r²SCAN gives cadmium nitride (space group R-3c) a net magnetic moment of 0.00 μB/atom.